[DFT (r2SCAN)] wolframite-type scandium orthotantalate, K_Sc, 1 in 8: net μ_spin per cell = 2 Bohr magnetons, highest spin magnetic moment among all atomic sites = 0.469 Bohr magnetons
[DFT-LDA] monoclinic In3Ga5P7Sb (space group Pm), Ti_In (site 2 of 3), 1 in 6 (remark: doubtful: the moment doesn't fit the electron count, so bands are partly filled on this k-mesh): net μ_spin per cell = 0.866 Bohr magnetons, highest spin magnetic moment among all atomic sites = 0.502 Bohr magnetons
[r2SCAN+D3(BJ)] orthorhombic IrIn2BiO8 (space group Cmmm), V_O[0] (next to 1 Bi, 1 In and 1 Ir), 24-atom cell (remark: not the ground state): net μ_spin per cell = 4 Bohr magnetons, highest spin magnetic moment among all atomic sites = 0.932 Bohr magnetons
[DFT (PBEsol)] Li2MnBr4 (space group Cmmm), Cl substituting for Br (5-fold site), 1 in 16: net μ_spin per cell = 20 Bohr magnetons, highest spin magnetic moment among all atomic sites = 4.476 Bohr magnetons